formula	system	method	remark	highest harmonic frequency of the guest (host atoms fixed) [cm^-1]	rigid-host harmonic frequency ω of guest mode 2 (in descending order of frequency) [cm^-1]	3rd highest harmonic frequency of the guest (host atoms fixed) [cm^-1]	4th highest guest harmonic frequency in the frozen-host approximation [cm^-1]	5th highest guest harmonic frequency in the frozen-host approximation [cm^-1]
densified SiO2 glass	one Cl2 molecule, at the saddle point of the hop through one cell's limiting aperture, a ring window of 9 Si and 9 O atoms, centered 1.81 Å from the closest atom of the undeformed glass, nearest contact Cl–O 2.54 Å	r²SCAN+rVV10	the glass is a bond-switching model; for the intact gas, which may also react with the glass	530	310	230	170	160